According to DFT (r2SCAN), MgPd2Si [No. 225] (substrate: MgO(001)) has a strain at the best simple match to MgO(001) of 2.9 %, a strain at the best match to MgO(001) that keeps its symmetry of 2.9 %, a strain at the best simple match to MgO(001) that keeps its symmetry of 2.9 %, a smallest cell that fits MgO(001) within 2% of 150 Å² and a strain energy on MgO(001) of 8.5 meV per atom.